compound & symmetry & system & functional & remark & result \\
\hline
ZrNbSe4 & P2/m & - & r²SCAN & - & density of electronic states g(E) within roughly 0.4 eV on either side of the Fermi level 0.443 states/eV per atom \\
MnCoGa & I4mm & - & r²SCAN & - & volume per atom 13 Å3/atom \\
thortveitite (Sc2Si2O7) & - & +2.4% isotropic strain within the (001) plane & r²SCAN & without LO-TO splitting & maximum zone-center phonon frequency (no LO-TO splitting) 1126 cm-1 \\
TaMoSSe3 & P3m1 & - & rVV10 & - & bulk elastic modulus 50 GPa \\
ScInAl2N4 & R-3m & -2.4% biaxial strain in the (0001) plane & HSE & - & calculated minimum vertical band gap 3.415 eV \\
Ti3GaN2 & P6_3/mmc & - & r²SCAN & - & room-temperature resistivity 84 μΩ·cm \\
CaMgSi2Al & I-4m2 & - & MACE-MPA-0 (machine-learned potential) & without LO-TO splitting & maximum zone-center phonon frequency (no LO-TO splitting) 318 cm-1 \\
ZrGe & Cmcm & +3% biaxial strain in the (001) plane & SCAN & - & volume per atom 19 Å3/atom \\
Ti2Ta4CN5 & P3m1 & - & PET-OMat-S (machine-learned potential) & - & ΔE_f -1.1 eV per atom \\
Ca6HfSe2S6 & Fm-3m & - & MACE-MPA-0 (machine-learned potential) & - & bulk elastic modulus 49 GPa \\
CsRbH2Br4 & I422 & in the CsRbH2Cl4 lattice & r²SCAN & - & mean electronic dielectric constant ε_∞ 2.941; n_avg (long-wavelength limit, mean over directions) 1.715; refractive index difference n_e − n_o -0.162 \\
Ag2Ga2S3Te & C2 & - & r²SCAN & - & mean nearest-neighbour (NN) distance of gallium for a coordination number of 3 2.303 Å \\
RuRh4Al5 & P4/mmm & on the lattice of RuCo4Al5 & r²SCAN & - & phonon-limited basal-plane resistivity at room temperature 3.817 μΩ·cm; phonon resistivity ρ_ph parallel to c at room temperature 3.517 μΩ·cm; λ 0.092; electron mean free path at room temperature 62.19 nm \\
rhombohedral GdOF & - & - & r2SCAN0 & - & calculated energy gap 7.6 eV \\
Pd2AuZn6 & P-62m & - & GGA-PBEsol & - & density of electronic states g(E) within roughly 0.2 eV on either side of the Fermi level 0.301 states/eV per atom \\
Zr2Pd3Ag & P4mm & - & MACE-MPA-0 (machine-learned potential) & - & bulk elastic modulus 141 GPa \\
Al3BN2P2 & P-4m2 & - & MACE-MPA-0 (machine-learned potential) & - & volume per atom 13 Å3/atom \\
Cd3Zn4Te7 & R3m & - & r2SCAN+rVV10 & - & volume per atom 31 Å3/atom \\
PdSbAs & Pmn2_1 & +0.8% isotropic strain within the (001) plane & r²SCAN & - & density of electronic states g(E) within roughly 0.2 eV on either side of the Fermi level 0.365 states/eV per atom; elastic strain energy 1.639 meV atom⁻¹; mean in-plane stress σ_∥ (positive = tensile) 1.553 GPa \\
YLuPAsO8 & I-4m2 & in the YLuVAsO8 lattice & r²SCAN & - & lowest optical phonon frequency at Γ (imaginary shown as negative) 121.1 cm-1; mean electronic dielectric constant ε_∞ 3.240; n_avg (long-wavelength limit, mean over directions) 1.800; refractive index difference n_e − n_o 0.113 \\
CaCuP & P6_3/mmc & - & r²SCAN & - & density of electronic states g(E) within roughly 0.2 eV on either side of the Fermi level 0.087 states/eV per atom \\
Cs4AgI3 & Cmmm & P = 8 GPa & GGA-PBEsol & - & lowest optical phonon frequency at Γ (imaginary shown as negative) -48.02 cm-1 \\
NbS & P-6m2 & - & GGA-PBEsol & - & electron mean free path at room temperature 5.175 nm \\
TaW3N4 & Cmm2 & - & SevenNet-l3i5 (machine-learned potential) & - & volume per atom 10 Å3/atom \\
Sc3Ni2Hg & P4/mmm & - & BLYP & - & lowest optical phonon frequency at Γ (imaginary shown as negative) 66.53 cm-1 \\
VAu & P4/nmm & in the TiAu lattice & GGA-PBEsol & doubtful & mean Fermi speed 2.311 10⁵ m/s \\
In2AlGaAs2Sb2 & Pm & -1.5% biaxial strain in the (001) plane & r²SCAN & - & first-shell In bond distance (max.) 2.782 Å; out-of-plane strain ε_⊥ for the (001) orientation 0.972 % \\
Pb2Ti3O8 & C2/m & - & GGA-PBEsol & - & m_e* 1.28 m0 \\
ordered In0.25Ga0.75Sb & I-42m & - & r²SCAN & - & volume per atom 30 Å3/atom \\
TiMo3CN3 & Pm-3m & - & SevenNet-l3i5 (machine-learned potential) & - & volume per atom 10 Å3/atom \\
TiV2Co6Sn3 & Immm & P = 8 GPa & PET-OMat-S (machine-learned potential) & without LO-TO splitting & maximum zone-center phonon frequency (no LO-TO splitting) 283 cm-1 \\
Ca8SnGeP2 & I4/mmm & P = 2 GPa & r²SCAN & - & volume per atom 28 Å3/atom \\